Computed values

Crystal & Symmetry & System & Method & Remark & Result \\
\hline
W & Pm-3n & interstitial F, under 1 bar of F2, if no compound forms & r2SCAN & not checked against measurements & log10 of the solubility in F atoms per host atom (100 °C) -32.1; log10 of the solubility in F atoms per host atom (400 °C) -19.8; log10 of the solubility in F atoms per host atom (800 °C) -14.0 \\
Ni$_{3}$Al (trinickel aluminide) & Pm-3m, #221 & point defect $\mathrm{C_{i}}$, in equilibrium with CH$_{4}$ and H$_{2}$ at 1 bar each, compound phases excluded & r2SCAN & not checked against measurements; run without spin, though r2SCAN would give the crystal moments & log10 of the solubility in C atoms per host atom (100 °C) -3.4 \\
gaseous ZrHF2 & - & name: difluorohydridozirconium & PBE0-D3(BJ)//ωB97X-D3(BJ) & not checked against measurements & vertical ionization energy 8.11 eV; adiabatic ionization energy 7.71 eV; vertical electron affinity 0.70 eV; adiabatic electron affinity 0.80 eV; anion vertical detachment energy 0.87 eV \\
amorphous InGaZnO$_{4}$ & - & O atom (bonded to 2 Ga and 1 Zn; to 1 Ga and 3 Zn without the defect; 2.66 Å from the defect) at interstitial H (charge -1; as H on metal; nearest metals Ga at 1.6 Å, Zn at 1.7 Å, In at 2.9 Å, Zn at 3.0 Å and Zn at 3.5 Å) & LAK on r²SCAN geometries & such values missed their lab check; a learned potential made the glass; usually not the lowest form at this charge; includes a lasting rearrangement of the glass & quadrupole coupling C_Q of ¹⁷O 5.22 MHz \\
Li$_{2}$AuIn & F-43m, #216 & DFT-r2SCAN optimised crystal structure & HSE06 + Boltzmann transport with a constant mean free path & the same calculation in r2SCAN missed its lab check & ordinary weak-field Hall coefficient at 295 K (negative if electron-like) 0.637 ×10⁻¹⁰ m³/C \\
amorphous phase of In-Ga-Zn-O with 2:3:1 cation stoichiometry & - & Zn atom (neighbours O at 1.96, 2.00, 2.04 and 2.06 Å; nearest metal In at 2.77 Å; 1.62 Å from the defect) at an O vacancy (charge +1; the missing O was bonded to 2 In, 1 Ga and 1 Zn; nearest metals Zn at 1.6 Å, In at 1.9 Å, In at 2.4 Å, Ga at 2.6 Å and Ga at 3.7 Å) & r2SCAN & a learned potential made the glass; it may ionize in a larger cell; this form is never the stable one in HSE06 & net s spin on the atom (in its PAW sphere) 0.011 electrons; net p spin on the atom (in its PAW sphere) 0.009 electrons; net d spin on the atom (in its PAW sphere) 0.013 electrons \\
freestanding (100)-oriented Hf$_{0.5}$Zr$_{0.5}$O$_{2}$ thin film 2 cation layers thick, cut from the ferroelectric orthorhombic Pca2_1 phase & - & c as the polar axis, Hf and Zr alternating plane by plane, 2 O removed from each face of the 26 Å² slab cell with 2 F added for each one & r²SCAN+rVV10 & not checked against measurements & change from the bulk in the spacing between cation layers 1 and 2 (counted from the polarization's positive face) 1.7 % \\
wurtzite BeO & P63mc & N on O's site, neutral, 1 unpaired electron, 1e20 defects/cm³ & PBEsol (partly with r²SCAN force constants) + T-matrix and Boltzmann transport & the same calculation in r2SCAN missed its lab check; leaves out scattering by the defect's spin or reorientation & mean phonon-defect scattering rate from the force-constant change alone (3 THz) 26 ns⁻¹; mean phonon-defect scattering rate from the force-constant change alone (4 THz) 140 ns⁻¹; mean phonon-defect scattering rate from the force-constant change alone (6 THz) 250 ns⁻¹; mean phonon-defect scattering rate from the force-constant change alone (8 THz) 100 ns⁻¹; mean phonon-defect scattering rate from the force-constant change alone (12 THz) 64 ns⁻¹; mean phonon-defect scattering rate from the force-constant change alone (16 THz) 71 ns⁻¹ \\
gaseous pyrrole & - & - & B2GP-PLYP-D3(BJ)//ωB97X-D3(BJ) & - & vertical ionization energy 8.33 eV; adiabatic ionization energy 8.11 eV \\
otherwise clean 2×2 adatom reconstruction of Si(111) & - & reaction CH3* + H* → CH4(g) (recombinative desorption) at an adatom and the nearest rest atom (Si-CH3 and Ge-H), surface supercell of 1.54 nm² & r²SCAN+rVV10 & this method missed its lab check on barriers & activation barrier 2.89 eV; reverse barrier (from the adsorbed products) 1.90 eV \\
interstitial O in amorphous In-Zn oxide (In:Zn = 2:1) & - & at a site where it rests at charge 0 as a peroxide ion, with O bonded to In at 2.07 Å, In at 2.37 Å, and O bonded to Zn at 2.02 Å, In at 2.26 Å, In at 2.28 Å & DD-PBE0 & a learned potential made the glass; not checked against measurements, and a related check on crystals missed; a single hole may be bound too weakly; one site in one model; includes a lasting rearrangement of the glass & effective correlation energy U -0.85 eV \\
the gas-phase dissociative electron attachment e⁻ + Si(tBu)Cl3 → Si(tBu)Cl2⁻ + Cl & - & - & B2GP-PLYP-D3(BJ)//ωB97X-D3(BJ) & not checked against measurements & thermochemical threshold energy at 0 K 2.56 eV \\
hydrogenated amorphous silicon nitride (SiN:H) with 20% H (modelled as Si44N62H26) & - & reaction Si-N + H2O → Si-OH + H-N of one molecule with one Si-N bond, at one 1.74 Å bond picked for a low transition state, with the attacked Si bonded to 4 N, and the leaving N to 1 H and 2 Si at angles of 115° and 124° to the bond & rev-vdW-DF2 on r²SCAN+rVV10 geometries & not checked against measurements; the glass is a bond-switching model & energy of the molecule beside the bond before it reacts (relative to the free gas and the empty glass) 0.20 eV \\
NiSi (nickel monosilicide) & Pnma, #62 & S bound to the Si vacancy, 6 Ni and 2 Si around the sulfur atom & RPBE on rescaled r²SCAN geometries & not checked against measurements & binding energy of interstitial S to the vacancy (positive if they attract, without zero-point energy) 3.67 eV; binding energy of interstitial S to the vacancy (positive if they attract, with zero-point energy from r2SCAN) 3.67 eV \\
Zr on Hf(0001) in pseudomorphic registry & - & - & RPBE & the same calculation in r2SCAN+rVV10 missed its lab check on wetting; the slab's magnetism may be an artefact & energy per atom to add monolayer 1 from the unstrained bulk metal (negative if it wets) -0.08 eV; energy per atom to add monolayer 2 from the unstrained bulk metal 0.02 eV; energy per atom to add monolayer 3 from the unstrained bulk metal -0.01 eV; change in surface energy from the first monolayer, against the bulk metal -0.14 J/m²; binding energy per atom of the first monolayer against free atoms (positive if bound) 5.74 eV; energy per atom to bury the first monolayer under the substrate's top layer 0.10 eV \\
the reaction Rh(hfac)(CO)* → Rh(hfac)* + CO* on Rh(211) & - & hfac: hexafluoroacetylacetonate & RPBE//rev-vdW-DF2 & - & activation barrier from the adsorbed reactant 0.09 eV \\
gas-phase reaction Ge(OtBu)2 → Ge(OH)(OtBu) + Me2C=CH2 & - & - & transition-state theory on ωB97M-V//PBE0-D3(BJ) & not checked against measurements & log10 of the high-pressure rate constant in s⁻¹ (200 °C) -12.3; log10 of the high-pressure rate constant in s⁻¹ (300 °C) -7.7; log10 of the high-pressure rate constant in s⁻¹ (400 °C) -4.5 \\
the gas-phase ion-pair formation e⁻ + CH3CCl3 → CCl3CH2⁺ (rearranged) + H⁻ + e⁻ & - & parent molecule: 1,1,1-trichloroethane & CCSD(T)//ωB97X-D3(BJ) & not checked against measurements & thermochemical threshold energy at 0 K 11.33 eV \\
elementary step HN(CH$_{3}$)$_{2}$* + * → N(CH$_{3}$)$_{2}$* + H* on Mo$_{3}$Si(110) with Si termination & - & - & rev-vdW-DF2 & not checked against measurements & reaction energy (each species adsorbed separately) 0.22 eV \\
Si-alloyed polar Pca2₁ Hf$_{0.5}$Zr$_{0.5}$O$_{2}$ with Si on 6.25% of cation sites & - & -3% biaxially strained (001) film, disorder represented by a single Hf$_{15}$Zr$_{15}$Si$_{2}$O$_{64}$ SQS, concerted polarization flip along the tetragonal pathway & r²SCAN+rVV10 & - & volume per cation site (at the transition state) 32.06 Å³; calculated band gap (at the transition state) 4.8 eV \\
Zn-Sn co-doped wurtzite GaN with 12.5% Zn and 12.5% Sn on the cation sites & - & σ = 0, single SQS configuration, Ga$_{36}$Zn$_{6}$Sn$_{6}$N$_{48}$ & r2SCAN & not checked against measurements & electromechanical coupling kt² 1.9 % \\
pair of neutral Sc and Hf atoms in vacuum & - & most stable electronic state found, E = 0 for the dissociated atoms & scalar-relativistic PBE0 & not checked against measurements; lacks spin-orbit coupling, which matters here & interaction energy (1.6 Å apart) 7.929 eV; interaction energy (1.8 Å apart) 2.073 eV; interaction energy (2 Å apart) -0.210 eV; interaction energy (2.2 Å apart) -0.881 eV \\
CH$_{3}$NH* → CH$_{3}$* + NH* on the Mo/N-terminated β-Mo$_{2}$N(001) surface & - & - & r²SCAN+rVV10//rev-vdW-DF2 & the same calculation in rev-vdW-DF2 missed its lab check & activation barrier from the adsorbed reactant 1.70 eV \\
amorphous SiO$_{2}$ with 4.1 OH per 100 Å² of surface & - & (dimethylamino)trimethylsilane adsorbed, supercell area of 1.45 nm² & r²SCAN+rVV10 & not checked against measurements; one patch of a glass that a learned potential made; the slab has a lower form & molecular adsorption energy (negative if bound) -1.08 eV \\
the gas-phase dissociative electron attachment e⁻ + HfCpBr3 → HfCpBr2⁻ + Br & - & - & B2GP-PLYP-D3(BJ)//ωB97X-D3(BJ) & not checked against measurements; a ground state's spin is unsure & thermochemical threshold energy at 0 K 3.61 eV \\
cubic STO & - & point defect $\mathrm{B_{Ti}}$ & DD-RSH-CAM & this method missed its lab check & highest stable charge 3 e; lowest stable charge -1 e \\
the reaction Al(CH3CH(CH2)CH3)3Cl* + Ti(CH3)Cl2* → Al(CH3CH(CH2)CH3)2Cl* + Ti(CH3CH(CH2)CH3)(CH3)Cl2* on Al-terminated γ-TiAl(110) & - & - & rev-vdW-DF2 & - & Al-C distance in the transition state (breaking bond) 2.39 Å; C-Ti distance in the transition state (forming bond) 3.03 Å; magnitude of the transition state's imaginary frequency (rigid slab) 292 cm-1; net Bader charge on the adsorbate in the transition state -1.93 e; zero-point correction to the forward barrier 0.03 eV \\
monoclinic arsenic selenide & P2$_{1}$/c, #14 & point defect $\mathrm{Cu_{As}}$, Wyckoff position 4e, coordinated by 3 Se at 2.43 Å on average & HSE06 & a further charge may be stable; this method missed its lab check & highest stable charge 2 e; lowest stable charge -2 e \\
β-Si3N4 & P63/m & interstitial H, charge 0, spin 1/2, about C3h symmetry, nucleus: Si with 4 N at 1.73 to 1.74 Å, 3.96 Å from the atom with the most spin, mean of 6 alike & HSE06 & this charge is never the stable one & net spin on the atom (in its Voronoi cell) 0.000 electrons \\
gas-phase dissociative ionization e⁻ + RhCp(PMe3) → RhCp + PMe3⁺ + 2 e⁻ & - & - & ωB97M-V//ωB97X-D3(BJ) & not checked against measurements; a ground state's spin is unsure & thermochemical threshold energy at 0 K 9.61 eV \\
reaction of SiH(CH$_{3}$)$_{3}$ with HI to form SiHI(CH$_{3}$)$_{2}$ and CH$_{4}$ in the gas phase & - & - & transition-state theory with Eckart tunneling on ωB97M-V//ωB97X-D3(BJ) & this method missed its lab check on rates & log10 of the reaction probability per collision (100 °C, high-pressure limit) -23.0; log10 of the reaction probability per collision (200 °C, high-pressure limit) -18.9; log10 of the reaction probability per collision (300 °C, high-pressure limit) -16.3; log10 of the reaction probability per collision (400 °C, high-pressure limit) -14.4 \\
Ta(NH$_{2}$)F(ads) on nitrogen-terminated ε-TaN(10-11) & - & - & RPBE//rev-vdW-DF2 & the same calculation in rev-vdW-DF2 missed its lab check & formation energy (against Ta(s), HF(g), NH3(g) and H2(g)) -2.60 eV \\